Simulation summary

Crystal	Space group	Case	Method	Remark	Result
O diffusion along the coincidence interface of Ru(0001) with Ta-terminated WC-type TaN(0001)	-	near-coincidence 16:13 cell, rotated through 13.9°, TaN layer under 2.2% and 2.2% in-plane strain	DFT-PBEsol	the same calculation in r2SCAN missed its lab check; an idealized interface	diffusion activation energy along [2-1-10], including any defect formation 1.97 eV; diffusion activation energy along [01-10], including any defect formation 1.97 eV; activation energy difference relative to bulk diffusion, along the easiest direction 0.93 eV; activation energy in the easiest direction minus the bulk value, plus the segregation energy -2.89 eV
h-BN	P63/mmc	Si on B's site next to Si on B's site, at the measured lattice, charge +1, spin 1/2, about C1 symmetry, nucleus: N with 1 B at 1.43 Å and 2 Si at 1.65 to 1.71 Å, 1.71 Å from the atom with the most spin	r²SCAN on HSE06 geometries	-	e²Qq/h (¹⁴N) -1.80 MHz; atomic spin population (Voronoi partitioning) 0.077 electrons
wurtzite GaN	P63mc, no. 186	Re_Ga, charge +2, spin 1, about C3v symmetry, nucleus: N with 1 Re at 1.92 Å and 3 Ga at 2.02 to 2.04 Å, 1.92 Å from the atom with the most spin, mean of 3 alike	DFT-HSE06	-	¹⁴N principal hyperfine coupling constant (smallest in magnitude) 0.45 MHz; ¹⁴N HFC principal value A_ii (second largest in magnitude) -0.86 MHz; principal ¹⁴N hyperfine coupling constant of largest magnitude -4.28 MHz; core contribution to A_iso(¹⁴N) -1.28 MHz
rutile GeO2	-	Os_Ge, total magnetization (μB): 3 for q = +1, 2 for q = 0	DD-r²SCAN	the spin is unsure	(+/0) donor level above the valence band 2.27 eV; (+/0) donor level below the conduction band 2.73 eV
rutile GeO2 (P42/mnm) doped with H on 1.04% of the O sites (7.5×10²⁰ cm⁻³)	-	periodic neutral impurities, r2SCAN lattice of the undoped host, spin-orbit coupling neglected	TASK on r²SCAN geometries	not checked against measurements	no. of mobile electrons per dopant atom 1
amorphous Ga-Zn oxide (Ga:Zn = 5:1)	-	O atom (bonded to 2 Ga and 1 Zn; 3.68 Å from the defect) at interstitial H (charge +1; as a hydroxyl; nearest metals Ga at 2.3 Å, Zn at 2.4 Å, Zn at 2.8 Å, Ga at 3.0 Å and Ga at 3.3 Å)	LAK on r²SCAN geometries	such values missed their lab check; a learned potential made the glass	C_Q(¹⁷O) 4.27 MHz
α-cristobalite SiO2(101) with 4.9 single silanols per nm²	-	band of the O-H stretch of hydrogen-bonded OH bonded to Hf and Si (one mode per cell) at the reacting site after the step Hf-O-H* + InMe3 → Hf-O-InMe2* + CH4 (earlier: HfCl4 binds at O-H and loses Cl as HCl, then H2O replaces the grafted group's Cl with OH, releasing HCl (three times)), 1.6 nm² cell	DFT-PBEsol	the product may have lower forms	mean internuclear distance r of the bonds taking part in the stretch 0.996 angstrom
superlattice of alternating (001) layers of perovskite SrTiO3 and SrHfO3	-	2 and 2 cation planes in turn, stress-free, space group Pmc21, pseudocubic axes a ≤ b, single domain at 0 K and fixed strain	DFT (LDA)	the same calculation in r2SCAN+rVV10 missed its lab check; the cell is polar, so this may be a frozen ferroelectric's response; omits the quantum motion that keeps real SrTiO3 non-polar	smallest principal value of the zero-frequency dielectric tensor 33.4; principal static dielectric constant ε_2 (ε_1 ≤ ε_2 ≤ ε_3) 40.7; largest principal static dielectric constant 45.9